[r2SCAN] Hf4BN3 (Pm-3m), neutral Hf vacancy (next to 6 N), 32-atom cell: N(E) within ~0.4 eV of E_F = 0.203 states/eV per atom
[HSE06] orthorhombic C2 Hf7 N2 Ti1 (No. 25): N(E) within ~0.4 eV of E_F = 0.360 states/eV per atom
[OFR2] tetragonal MgWRh6 intermetallic (No. 123), neutral Rh monovacancy (site 1 of 2), cell size N_atoms = 32: N(E) within ~0.4 eV of E_F = 0.891 states/eV per atom
[optPBE-vdW] tetragonal Y2ScGa9 intermetallic (No. 123), neutral Y monovacancy, cell size N_atoms = 48: N(E) within ~0.4 eV of E_F = 0.402 states/eV per atom
[HSE06] orthorhombic Al3 Cu3 Nb1 Ni3 Ti2 (No. 44): N(E) within ~0.4 eV of E_F = 0.225 states/eV per atom, E_mix (ref. TiNiCuAl and NbNiCuAl, both F-43m) = -19.34 meV/atom
[PBEsol+D3(BJ)] cubic NaBi2 intermetallic (No. 227) (remark: doubtful): N(E) within ~0.4 eV of E_F = 0.567 states/eV per atom
[rVV10] trigonal niobium vanadium iodide (NbVI6) (No. 162), neutral interstitial Cu atom, cell size N_atoms = 24 (remark: doubtful: the moment doesn't fit the electron count, so bands are partly filled on this k-mesh): N(E) within ~0.4 eV of E_F = 0.718 states/eV per atom, spin polarization near E_F = -5.99 %, total spin magnetic moment of the cell = 4.678 μ_B, largest on-site spin moment = 2.351 μ_B
[PBEsol] tetragonal manganese nickel phosphide (MnNi5P) (No. 123), neutral Mn monovacancy, cell size N_atoms = 28: N(E) within ~0.4 eV of E_F = 0.864 states/eV per atom, spin polarization near E_F = 30.29 %, total spin magnetic moment of the cell = 10.88 μ_B, largest on-site spin moment = 3.251 μ_B